1. Ba₃Y₂O₆ (barium yttrium oxide) [I4/mmm], Hᵢ: r²SCAN with HSE06 band edges transition level (+1/−1) above E_v 2.37 eV, transition level (+1/−1) below E_c 1.62 eV
2. Bi2Se3 [P21/m], (101) surface, ending in Bi2Se3 over Bi2Se3, from the bulk band edges: HSE06 hybrid DFT ionization potential 5.62 eV
3. AlBa₂SbO₆(100) surface [Fm-3m], terminated by a half layer of Ba₂O₂ over AlSbO₄, from the bulk band edges: r2SCAN meta-GGA ionization potential 4.49 eV
4. SrSnO₃ (strontium tin oxide) [Imma], V_Sr: r²SCAN with HSE06 band edges (remark: The perfect crystal gains by a distortion that a defect or a carrier set off in another calculation, so it is probably unstable at 0 K, and these numbers are for the undistorted form) zero-phonon line (ZPL) for electron capture at q = -1 2.25 eV, lattice relaxation energy for electron capture by the -1 charge state 0.94 eV, ⟨ħω⟩ (e⁻ capture, initial q = -1) 51 meV, Huang–Rhys factor S (lower bound, electron capture, q = -1) 18.5, classical ΔE_b for nonradiative electron capture at charge -1 0.45 eV, PL peak position for radiative electron capture by the -1 charge state 1.31 eV
5. ordered Cd₀.₅Zn₀.₅S [P-4m2], V_S: r²SCAN with HSE06 band edges (remark: further charges may be stable) ZPL energy for hole capture by the +1 charge state 1.44 eV, Franck–Condon shift for hole capture at charge +1 1.35 eV, average phonon energy for hole capture in charge state +1 12 meV, lower limit of the Huang-Rhys parameter for hole capture at q = +1 114.4, classical barrier for nonradiative hole capture in charge state +1 0.00 eV
6. SnGeS3 [P21/c], (110) surface, ending in Sn over S, from the bulk band edges: HSE06 hybrid DFT ionization potential 5.23 eV
7. C₉H₁₀AgNO₂(011) surface [P2₁], terminated by H over H, a half layer of H and C₂H, from the bulk band edges: HSE06 hybrid DFT ionization potential 6.14 eV
8. Mg₃MoO₆ (magnesium molybdenum oxide) [R3], (11-20) surface plane, terminated by O over 2 O, from the bulk band edges: HSE06 hybrid DFT ionization potential 8.66 eV
9. Sr-Zn compound SrZn₂ [Imma], (110) surface plane, terminated by Zn over Zn: r2SCAN meta-GGA workfunction 3.39 eV
10. inverse trirutile Cr₂TeO₆(001) surface, terminated by a half layer of TeO₂ over CrO₂: r²SCAN+U surface energy σ 1.77 J m-2
11. CdCN₂ [R-3m], V_Cd: r²SCAN with HSE06 band edges (remark: further charges may be stable) transition level (0/−2) above E_v 0.57 eV, transition level (0/−2) below E_c 3.06 eV
12. cubic Dy₂O₃, Cl_O: HSE06 hybrid DFT (remark: further charges may be stable; 4f levels left out) donor level (+1/0) above E_v 4.79 eV, donor ionization energy (+1/0) 0.69 eV, acceptor ionization energy (0/−1) 5.46 eV, acceptor level (0/−1) below E_c 0.02 eV
13. ordered Ga₀.₂₅Al₀.₇₅Sb [P-43m], Fe_Ga, in the growth that favours it most: r²SCAN+rVV10 with HSE06 band edges formation energy for E_F in the middle of the band gap 1.51 eV
14. Y4Al2O9 [P21/c], Al vacancy, site 4e at 0.22 0.18 0.63: r²SCAN with HSE06 band edges (remark: further charges may be stable) number of singly occupied orbitals in the +3 charge state 0.00, number of singly occupied orbitals in the +2 charge state 1, number of singly occupied orbitals in the +1 charge state 0.00, number of singly occupied orbitals in the 0 charge state 1, number of singly occupied orbitals in the -3 charge state 0.00
15. BiGaTe (bismuth gallium telluride) [Cm], V_Bi, site 2a at 0 0 0: r²SCAN+rVV10 with HSE06 band edges ZPL energy for hole capture by the -1 charge state 0.92 eV, Franck–Condon shift for hole capture at charge -1 0.12 eV, average phonon energy for hole capture in charge state -1 12 meV, lower limit of the Huang-Rhys parameter for hole capture at q = -1 9.7, classical barrier for nonradiative hole capture in charge state -1 1.36 eV, peak photon energy emitted if hole capture by the -1 charge state is radiative 0.81 eV
16. AgInSe1.5S0.5 [I-42d], random alloy: r²SCAN+rVV10 formation enthalpy -0.51 eV/atom